## TiAl₇ (space group P2/m), Ta at the Ti position (Ta_Ti), 1 in 4
SCAN+rVV10 results
remark: doubtful: it includes the strain energy of another functional's geometry
substitutional energy: 0.43 eV

## MoPt₆Pd (space group P4/mmm), Cu at the Pt position (Cu_Pt) (next to 4 Pd and 8 Pt), 1 in 24
HSE06 results
substitutional energy: 0.15 eV

## SnTiO₃ (space group P-1), Ga at the Ti position (Ga_Ti), 1 in 6
r²SCAN results
remark: doubtful: it includes the strain energy of another functional's geometry
substitutional energy: 4.95 eV

## Y₂Co₁₂P₇ (space group P-6), Se at the P position (Se_P) (site 1 of 3), 1 in 14
r²SCAN+rVV10 results
remark: doubtful: it includes the strain energy of another functional's geometry
substitutional energy: 1.67 eV

## Ga₆P₃AsSb₂ (space group P3m1), Sn at the Sb position (Sn_Sb) (site 2 of 2), 1 in 6
r²SCAN results
substitutional energy: 0.67 eV

## DyCu₄In (space group F-43m), Ag at the In position (Ag_In), 1 in 4
HSE06 results
remark: doubtful: it includes the strain energy of another functional's geometry
substitutional energy: -7.76 eV

## Y₂CuTe (space group P2₁/m), Li at the Cu position (Li_Cu), 1 in 8
PBEsol results
substitutional energy: 0.81 eV

## Ti₂VAu (space group P4₂/mmc), Mn at the Ti position (Mn_Ti), 1 in 16
PET-OMat-S (machine-learned potential) results
substitutional energy: 0.41 eV

## Ta4NbC4 (space group I4/m), S substituting for C, 1 in 16
SOGGA results
remark: doubtful: it includes the strain energy of another functional's geometry
substitutional energy: 1.45 eV

## HfTi₃C₂N₂ (space group P4/mmm), Sn at the Ti position (Sn_Ti) (next to 4 C and 2 N), 1 in 12
LDA results
remark: doubtful: it includes the strain energy of another functional's geometry
substitutional energy: 6.45 eV

## CaNi₂SiAs (space group I4mm), Ga at the As position (Ga_As), 1 in 5
optB86b-vdW results
remark: doubtful: it includes the strain energy of another functional's geometry
substitutional energy: 0.65 eV

## YCoC (space group P42/mmc), O substituting for C, 1 in 8
rMS-RPBEl results
remark: doubtful: it includes the strain energy of another functional's geometry
substitutional energy: -3.58 eV

## Ca2Pd6Si (space group R-3m), Pb substituting for Si, 1 in 4
vdW-DF3-opt1 results
remark: doubtful: it includes the strain energy of another functional's geometry
substitutional energy: 2.74 eV

## HfTa₂Ge₂ (space group P4/mbm), Sb at the Ge position (Sb_Ge), 1 in 12
PET-MAD-S 1.6 (machine-learned potential) results
substitutional energy: 1.53 eV

## Mo₃B₂ (space group P4/mbm), As at the Mo position (As_Mo) (6-fold site), 1 in 18
r²SCAN results
substitutional energy: 3.48 eV

## Ta₄AlGe (space group P4/mcc), Nb at the Ta position (Nb_Ta), 1 in 16
r²SCAN+SOC results
remark: doubtful: it includes the strain energy of another functional's geometry
substitutional energy: -0.05 eV

## Nb₅WC₃ (space group P3m1), vanadium at the W position, 1 in 4
PBEsol results
substitutional energy: -0.43 eV

## MgLa₂Pd₃As₄ (space group P-4m2), Cd at the Mg position (Cd_Mg), 1 in 4
HSE06 results
remark: doubtful: it includes the strain energy of another functional's geometry
substitutional energy: 1.00 eV

## L12 VRh₃, Cu at the vanadium position (Cu_V), 1 in 8
WC results
remark: doubtful: it includes the strain energy of another functional's geometry
substitutional energy: 1.80 eV

## Nb₄O₅ (space group P4₂/nmc), Lu at the Nb position (Lu_Nb), 1 in 16
HSE06 results
substitutional energy: -1.25 eV

## Ra₂IrNiO₆ (space group Fm-3m), Cu at the Ni position (Cu_Ni), 1 in 4
mBEEF results
remark: doubtful: it includes the strain energy of another functional's geometry
substitutional energy: 1.33 eV

## alpha-tin monoxide, Tl at the Sn position (Tl_Sn), 1 in 16
r²SCAN+rVV10 results
substitutional energy: 0.49 eV

## Ba3SrTa2O9 (space group P-3m1), Y substituting for Ta, 1 in 4
optPBE-vdW results
remark: doubtful: it includes the strain energy of another functional's geometry
substitutional energy: 4.35 eV

## PbCO2Cl (space group C2/m), I substituting for Cl, 1 in 8
rVV10 results
remark: doubtful: it includes the strain energy of another functional's geometry
substitutional energy: 1.19 eV

## tritin tetroxide (space group P2₁/c), Mo at the Sn position (Mo_Sn) (3-fold site), 1 in 12
PBEsol results
remark: doubtful: it includes the strain energy of another functional's geometry
substitutional energy: 3.37 eV

## ZnSnAsSb (space group Cc), In at the Sn position (In_Sn), 1 in 8
r²SCAN+rVV10 results
substitutional energy: 0.00 eV

## Mg4ScSe5 (space group I4/mmm), Ca substituting for Mg (site 2 of 2), 1 in 20
HSE06 results
remark: doubtful: it includes the strain energy of another functional's geometry
substitutional energy: -1.49 eV

## Nb₂Ru₂Au (space group P4/mbm), Ni at the Au position (Ni_Au), 1 in 6
r²SCAN+rVV10 results
substitutional energy: 0.94 eV

## Si₂CN₄ (space group Pc), Pd at the Si position (Pd_Si), 1 in 8
SevenNet-l3i5 (machine-learned potential) results
substitutional energy: 6.95 eV

## Cu2ZnSnSe4 (space group I-42m), Hf substituting for Sn, 1 in 5
MACE-MPA-0 (machine-learned potential) results
substitutional energy: -1.80 eV

## HfMoAs (space group P31m), Sn at the As position (Sn_As) (9-fold site), 1 in 9
r²SCAN results
substitutional energy: 1.99 eV

## VIrCoGa (space group F-43m), Au substituting for Co, 1 in 8
AM05 results
remark: doubtful: it includes the strain energy of another functional's geometry
substitutional energy: 1.54 eV